According to r2SCAN, from the Fermi surface, FeRh5Al4 (P4/mmm) has a mean plasma frequency of 3.97 eV.